Computed values

- Ni3Mg10O16 (space group C2/m): r2SCAN+U rigidity modulus 104 GPa, elastic modulus 253 GPa
- GaSi23 (space group Pm-3n): DFT-r2SCAN rigidity modulus 50 GPa, elastic modulus 126 GPa
- PbSbF7 (space group P2_1): DFT-r2SCAN rigidity modulus 9 GPa, elastic modulus 23 GPa
- SmRuGe (space group I4/mmm): DFT-r2SCAN rigidity modulus 50 GPa, elastic modulus 127 GPa
- La2YThN4 (space group Imma): DFT-r2SCAN rigidity modulus 86 GPa, elastic modulus 216 GPa
- Be3SiPS2Cl3 (space group Fmm2): r2SCAN+rVV10 rigidity modulus 33 GPa, elastic modulus 79 GPa
- CdSnF6 (space group Pn-3): r2SCAN+rVV10 rigidity modulus 15 GPa, elastic modulus 37 GPa
- MgWN2 (space group P-6m2): DFT-r2SCAN rigidity modulus 122 GPa, elastic modulus 318 GPa
- Ga13Cs6Ge13As8 (space group F-43m): DFT-r2SCAN rigidity modulus 43 GPa, elastic modulus 101 GPa
- Ni2BaP4 (space group Cccm): DFT-PBEsol rigidity modulus 58 GPa, elastic modulus 147 GPa
- Ti4Zn2O (space group Fd-3m): DFT-r2SCAN rigidity modulus 72 GPa, elastic modulus 187 GPa
- SrMgTe2 (space group P21/c): r2SCAN+rVV10 rigidity modulus 12 GPa, elastic modulus 30 GPa
- Ga8Pt7CoTa8 (space group F-43m): DFT-r2SCAN rigidity modulus 65 GPa, elastic modulus 176 GPa
- ScNiMg5LiO8 (space group P4/mmm): r2SCAN+U rigidity modulus 125 GPa, elastic modulus 301 GPa
- MnFe4Si3 (space group Cmcm): DFT-r2SCAN rigidity modulus 94 GPa, elastic modulus 239 GPa
- Hf2NbC3 (space group P-3m1): DFT-r2SCAN rigidity modulus 208 GPa, elastic modulus 496 GPa